First-principles data

Calculations on Ag<sub>2</sub>ScNaCl<sub>6</sub> (R3) with r²SCAN yield a lowest optical phonon at the zone centre (negative if imaginary) of 36.02 cm⁻¹, a mean electronic relative permittivity of 3.424, a long-wavelength refractive index (mean over directions) of 1.850 and a birefringence (extraordinary less ordinary index) of -0.040.
With r²SCAN, we obtain for MgHg<sub>4</sub>S<sub>5</sub> (R3m) a lowest optical phonon at the zone centre (negative if imaginary) of 18.66 cm⁻¹ and a lattice thermal conductivity across the c axis at 300 K of 1.607 W/(m K).
Calculations on Zn<sub>2</sub>SiGeSe<sub>6</sub> (R3) (-1.5% uniaxial strain along [0001]) with rVV10 yield a lowest optical phonon at the zone centre (negative if imaginary) of 59.94 cm⁻¹.
With HSE06, we obtain for CuPdSc<sub>2</sub> (P4/mmm) a lowest optical phonon at the zone centre (negative if imaginary) of 106.5 cm⁻¹.
Calculations on Tl<sub>2</sub>Zn (I4/mcm) (on the lattice of ZnIn2) with PET-OMat-S (machine-learned potential) yield a lowest optical phonon at the zone centre (negative if imaginary) of 39.38 cm⁻¹.
Calculations on ZrSSe (P2<sub>1</sub>/m) (+1.5% biaxial strain in the (100) plane) with r2SCAN+D3(BJ) yield a lowest optical phonon at the zone centre (negative if imaginary) of 65.04 cm⁻¹.
With GGA-PBEsol, we obtain for wurtsalt ZnZrN2 (P3m1) a lowest optical phonon at the zone centre (negative if imaginary) of 99.26 cm⁻¹.
Calculations on YMg<sub>3</sub> (Pm-3m) with PET-OMAD-S (machine-learned potential) yield a lowest optical phonon at the zone centre (negative if imaginary) of 139.9 cm⁻¹.